Simulation summary

trigonal TiCu$_{2}$F$_{6}$ in #162 was studied in PET-MAD-S 1.6+D3(BJ) (machine-learned potential) (remark: doubtful: the cell is unstable against strain in DFT), where its C11 equals 94.53 GPa, its C12 equals 91.93 GPa, its C13 equals 90.63 GPa, its C33 equals 129.3 GPa and its C44 equals -28.16 GPa. Within PBEsol, tetragonal Sn$_{2}$TiHf in #123 (remark: doubtful: the cell is unstable against strain in DFT) is found to have a C11 of 102.8 GPa, a C12 of 137.3 GPa, a C13 of 85.26 GPa, a C33 of 163.6 GPa and a C44 of 41.05 GPa. Within PBEsol, TaCuNi in P63/mmc (remark: doubtful: the cell is unstable against strain in DFT) is found to have a C11 of 251.7 GPa, a C12 of 277.3 GPa, a C13 of 131.9 GPa, a C33 of 368.0 GPa and a C44 of 54.99 GPa. Within PET-MAD-S 1.6 (machine-learned potential), RbLiBr2 in P4/nmm (remark: doubtful: the cell is unstable against strain in DFT) is found to have a C11 of 21.03 GPa, a C12 of 26.86 GPa, a C13 of 4.81 GPa, a C33 of 32.81 GPa and a C44 of 4.58 GPa. Within PET-OMat-S (machine-learned potential), cubic SnInSb in #216 (remark: doubtful: the cell is unstable against strain in DFT) is found to have a C11 of 34.70 GPa, a C12 of 30.12 GPa and a C44 of -2.49 GPa. Ag2BiGaTe4 in I-4 was studied in MACE-MPA-0 (machine-learned potential), where its C11 equals 33.60 GPa, its C12 equals 27.87 GPa, its C13 equals 29.09 GPa, its C33 equals 34.94 GPa and its C44 equals -2.84 GPa. tetragonal ZnTa in #123 was studied in PET-MAD-S 1.6 (machine-learned potential), where its C11 equals 229.5 GPa, its C12 equals 100.9 GPa, its C13 equals 149.6 GPa, its C33 equals 201.9 GPa and its C44 equals 123.5 GPa. cubic potassium hexafluorotantalate (KTaF$_{6}$) in #225 was studied in PET-MAD-S 1.6 (machine-learned potential), where its C11 equals 48.42 GPa, its C12 equals 0.69 GPa and its C44 equals -2.34 GPa. tetragonal GaZnSrGe$_{2}$ in #119 was studied in PET-MAD-S 1.6 (machine-learned potential) (remark: doubtful: it relaxed to a cell whose proportions differ from the given one's by over 8%), where its C11 equals 56.38 GPa, its C12 equals 62.20 GPa, its C13 equals 41.87 GPa, its C33 equals 50.12 GPa and its C44 equals 15.30 GPa. Within MACE-MPA-0 (machine-learned potential), trigonal TlCaO$_{6}$Cl in #149 is found to have a C11 of 95.50 GPa, a C12 of 151.8 GPa, a C13 of 24.87 GPa, a C33 of 64.68 GPa and a C44 of 20.44 GPa. Within PET-OMat-S (machine-learned potential), rhombohedral LaKO$_{2}$ in #160 is found to have a C11 of 148.5 GPa, a C12 of 48.73 GPa, a C13 of 14.38 GPa, a C33 of 97.51 GPa and a C44 of -6.10 GPa. Within MACE-MPA-0 (machine-learned potential), hexagonal Zn$_{7}$Sb in #187 is found to have a C11 of 62.44 GPa, a C12 of 53.44 GPa, a C13 of 48.92 GPa, a C33 of 99.95 GPa and a C44 of 0.27 GPa. Within PBEsol, cubic GaRu$_{2}$W in #225 (remark: doubtful: the cell is unstable against strain in DFT) is found to have a C11 of 261.5 GPa, a C12 of 291.5 GPa and a C44 of 108.2 GPa. Within PBEsol, cubic LuKFr$_{2}$I$_{6}$ in #225 is found to have a C11 of 30.11 GPa, a C12 of 3.40 GPa and a C44 of -0.81 GPa. Within PBEsol, tetragonal InSrLa$_{2}$ in #123 (remark: doubtful: the cell is unstable against strain in DFT) is found to have a C11 of 14.28 GPa, a C12 of 60.55 GPa, a C13 of 20.88 GPa, a C33 of 15.87 GPa and a C44 of 20.25 GPa. Within PBEsol, InSnAs in F-43m (remark: doubtful: the cell is unstable against strain in DFT) is found to have a C11 of 43.68 GPa, a C12 of 48.50 GPa and a C44 of -19.90 GPa.